{"compound": "HfSeTe", "space_group": "C2/m", "method": "rVV10", "formation energy per atom [eV/atom]": -1.01}
{"compound": "Ga4Bi2AsSb", "space_group": "P3m1", "method": "HSE06", "formation energy per atom [eV/atom]": -0.14}
{"compound": "SrCaSn2N4", "space_group": "P4mm", "method": "PBEsol", "formation energy per atom [eV/atom]": -0.36}
{"compound": "Hg3PtSn8", "space_group": "Pm-3m", "method": "SevenNet-l3i5 (machine-learned potential)", "formation energy per atom [eV/atom]": -0.05}
{"compound": "MgScCuZn", "space_group": "F-43m", "method": "PET-MAD-S 1.6 (machine-learned potential)", "formation energy per atom [eV/atom]": -0.27}
{"compound": "Ca2H2O2ClBr", "space_group": "P3m1", "method": "r²SCAN", "formation energy per atom [eV/atom]": -2.29}
{"compound": "Ta6CN5", "space_group": "Amm2", "method": "N12", "formation energy per atom [eV/atom]": -1.01}
{"compound": "La2Ir2Au", "space_group": "Immm", "method": "r²SCAN", "formation energy per atom [eV/atom]": -0.75}
{"compound": "PdO2F", "space_group": "C2221", "method": "HSE06", "formation energy per atom [eV/atom]": -0.35}
{"compound": "MoZnB4", "space_group": "Immm", "method": "HSE06", "formation energy per atom [eV/atom]": -0.02}
{"compound": "NaHSe (sodium hydrogen selenide)", "space_group": "P21/m", "method": "r²SCAN", "formation energy per atom [eV/atom]": -0.71, "measured": "NaHSe (phase not stated): formation enthalpy = -27.8 kcal/mol (298 K)"}
{"compound": "ZrScAg8", "space_group": "P4/m", "method": "MS0", "formation energy per atom [eV/atom]": -0.21}
{"compound": "ZrTiGe2Te2", "space_group": "P4mm", "method": "LDA", "formation energy per atom [eV/atom]": -0.77}
{"compound": "Y3AuCu2", "space_group": "P4/mmm", "method": "r²SCAN", "formation energy per atom [eV/atom]": -0.47}
{"compound": "RuNi2Ga3", "space_group": "P4/mmm", "method": "AM05", "remark": "doubtful: it includes the strain energy of another functional's geometry", "formation energy per atom [eV/atom]": -0.41}
{"compound": "In5Al3P8", "space_group": "R3m", "method": "PET-MAD-S 1.6 (machine-learned potential)", "formation energy per atom [eV/atom]": -0.48}
{"compound": "HfAl2Si", "space_group": "I-4m2", "method": "MACE-MPA-0 (machine-learned potential)", "formation energy per atom [eV/atom]": -0.36}
{"compound": "ordered TiSi0.75Ge0.25", "space_group": "Cmmm", "method": "optB88-vdW", "remark": "doubtful: it includes the strain energy of another functional's geometry", "formation energy per atom [eV/atom]": -0.45}
{"compound": "Na2LiRhCl6", "space_group": "R3", "method": "PBEsol", "formation energy per atom [eV/atom]": -1.39}
{"compound": "Be2CdZnTe4", "space_group": "P3m1", "method": "PBEsol", "formation energy per atom [eV/atom]": -0.30}
{"compound": "KCa2InBr6", "space_group": "R3", "method": "r²SCAN", "formation energy per atom [eV/atom]": -2.04}
{"compound": "CuRh2Al4", "space_group": "Cmmm", "method": "rev-vdW-DF2", "formation energy per atom [eV/atom]": -0.68}
{"compound": "AgCuSn", "space_group": "Pmc21", "method": "HSE06", "remark": "doubtful: it includes the strain energy of another functional's geometry", "formation energy per atom [eV/atom]": 0.12}
{"compound": "AgTlSSe", "space_group": "I212121", "method": "BLYP", "formation energy per atom [eV/atom]": -0.23}